Formula	Space group	Case	Functional	Result
D019 Ir3Mo	-	Rh_Mo defect, 1 in 6	r²SCAN	lattice constant a 5.502 Å; lattice constant c 4.380 Å; mean distance from the doped site to its 12 nearest neighbours 2.741 Å; change in volume per atom -0.215 %
Zr6MnZn5	Immm	-	GGA-PBEsol	density of states within about 0.4 eV of the Fermi level 0.565 states/eV per atom